Computed values

With rev-vdW-DF2, we obtain for Pb2BiTaO6 (lead bismuth tantalum oxide) [#25] an electron effective mass of 0.54 m_0. With DFT (PBE), we obtain for a free-standing 2D crystal of SnPtS4 (tin platinum sulfide) an electron effective mass of 0.54 m_0. Calculations on MgZnO2 [R-3m] (+2.4% uniaxial strain along [0001]) with r2SCAN meta-GGA yield an electron effective mass of 0.28 m_0. Calculations on cubic BaZrO3 [#221] ([001]–[110] shear strain: +1.5%) with DFT (PBE) yield an electron effective mass of 0.51 m_0. With r2SCAN meta-GGA, we obtain for PbZrO2Se [#123] (under an applied pressure of 20 GPa) (remark: doubtful: the cells may differ in a second way, such as a distortion that only some of them made, so their differences needn't come from the stated change) an electron effective mass of 0.20 m_0. With GLLB-SC, we obtain for ordered Sc0.5Ga0.5N [#156] ((11-20) plane strained biaxially by +3%) an electron effective mass of 0.22 m_0. Calculations on tetrarooseveltite (BiAsO4) with DFT (PBEsol) yield an electron effective mass of 0.58 m_0. Calculations on HfZr2TiO8 (hafnium zirconium titanium oxide) [#82] (uniaxial [001] strain of +3%, laterally clamped) with revTPSS yield an electron effective mass of 2.88 m_0. With r²SCAN+rVV10, we obtain for ordered Ga0.5Al0.5Sb [#8] an electron effective mass of 0.12 m_0. Calculations on RuGa3 intermetallic [#136] with DFT (PBEsol) yield an electron effective mass of 0.62 m_0. With TPSS, we obtain for Bi2ScAlO6 (bismuth scandium aluminum oxide) [#123] (under an applied pressure of 4 GPa) an electron effective mass of 0.16 m_0. With DFT (PBE), we obtain for Mg2SnSiO6 [#146] an electron effective mass of 0.36 m_0.